CaLa2Mg (Immm) | r²SCAN | Im ε_inter at ħω = 0.5 eV 74 | Im ε_inter at ħω = 0.75 eV 57 | Im ε_inter at ħω = 1 eV 42 | Im ε_inter at ħω = 1.25 eV 31 | Im ε_inter at ħω = 1.5 eV 26 | Im ε_inter at ħω = 2 eV 18
AmO9Si3Ti (P-6c2) | r²SCAN+U | formation energy from the elements -3.2 eV per atom
LiCuZn6 (Pmm2) | r²SCAN | nearest-neighbour Cu–Zn distance 2.60 Å | Zn–Zn nearest-neighbor distance 2.63 Å | nearest-neighbour Li–Zn distance 2.64 Å
Ag3Mg4Zn (R-3m) | r²SCAN | absorption cross section per particle volume (C_abs/V) for a small sphere immersed in water, 400 to 700 nm 7.9 μm²/μm³ | absorption cross section per particle volume (C_abs/V) for a small sphere immersed in water, 700 to 1350 nm 3.1 μm²/μm³
HfZr2Ga2 (P4/mbm) | r²SCAN | logarithmic volume derivative of the magnetic moment 4.85 | K 121 GPa
Au4Ge4Zr3 (Pm) | r²SCAN | Zr 4d PDOS at EF (states/eV/Zr atom) 0.41 | Au 5d PDOS at EF (states/eV/Au atom) 0.052 | Ge 4s PDOS at EF (states/eV/Ge atom) 0.008 | Ge 4p PDOS at EF (states/eV/Ge atom) 0.097
Cd2K2PuTe4 (C2/m) | r²SCAN+rVV10 | Bader partial charge averaged over K sites 0.81 e | Bader partial charge averaged over Cd sites 0.47 e | Bader partial charge averaged over Pu sites 1.39 e | Bader partial charge averaged over Te sites -0.99 e
Rb2BaPuF8 (I-4m2) | r²SCAN | calculated bandgap 1.8 eV
La2Ni3RuSn4 (P-4m2) | r²SCAN | Im ε_inter at ħω = 3 eV 10 | Im ε_inter at ħω = 5 eV 8.2
AlCrH6K (P-6m2) | r²SCAN | average spin moment per Cr atom including induced moments 2 μ_B
F8Sn2Zr (C2/m) | r²SCAN+rVV10 | hole effective mass at 25° from the c axis 3.1 m0 | mh* along b 4.0 m0 | hole effective mass mh* at 25° to the [101] axis 4.6 m0
GaSY3 (Cmcm) | r²SCAN+rVV10 | nearest-neighbour Y–S distance 2.66 Å | nearest-neighbour Y–Ga distance 2.97 Å